β-Ga1.5Al0.5O3/β-AlGaO3 (substrate: β-Al0.25Ga1.75O3(010))
functional: a dielectric-dependent hybrid + spin-orbit coupling
remark: this method failed a lab check: barrier for holes
valence band lineup (first layer measured from the second layer): 0.073 eV

β-Al0.25In0.25Ga1.5O3/β-Ga2O3 (substrate: β-Al0.25In0.25Ga1.5O3(001))
functional: a dielectric-dependent hybrid + spin-orbit coupling
remark: this method failed a lab check: barrier for holes
valence band lineup (first layer measured from the second layer): 0.006 eV

β-Al1.5In0.25Ga0.25O3/β-Ga1.25Al0.75O3 (substrate: β-Al1.5In0.25Ga0.25O3(010))
functional: a dielectric-dependent hybrid + spin-orbit coupling
remark: this method failed a lab check: barrier for holes
valence band lineup (first layer measured from the second layer): -0.215 eV

In0.125Al0.3125Ga0.5625N/GaN (substrate: GaN(0001))
functional: HSE06 + spin-orbit coupling
remark: this method failed a lab check: barrier for holes
valence band lineup (first layer measured from the second layer): -0.011 eV